DFT results

RhPd<sub>3</sub> (Pm-3m, #221) was studied in r²SCAN, where its electronic DOS at the Fermi energy equals 1.34 per eV per atom.
Within r²SCAN, ordered SrPt<sub>2</sub>Sb<sub>0.5</sub>As<sub>1.5</sub> (P-4m2, #115) is found to have an electronic DOS at the Fermi energy of 0.52 per eV per atom.
Pd<sub>3</sub>PtCu<sub>12</sub> (P4/mmm, #123) was studied in r²SCAN, where its electronic DOS at the Fermi energy equals 0.39 per eV per atom.
Within r²SCAN, SrPd4Ga8 (I4/mmm) is found to have an electronic DOS at the Fermi energy of 0.32 per eV per atom.
Within r²SCAN, NiGeP (Pmn2<sub>1</sub>, #31) is found to have an electronic DOS at the Fermi energy of 0.15 per eV per atom.
Ti<sub>3</sub>Co<sub>4</sub>Ga (R-3m, #166) was studied in r²SCAN, where its electronic DOS at the Fermi energy equals 0.28 per eV per atom.
Ta<sub>2</sub>V<sub>4</sub>C<sub>3</sub>As<sub>3</sub> (C2/c, #15) was studied in r²SCAN, where its electronic DOS at the Fermi energy equals 0.46 per eV per atom.
MnTeO<sub>2</sub> (R-3m, #166) was studied in r2SCAN+U, where its electronic DOS at the Fermi energy equals 0.28 per eV per atom.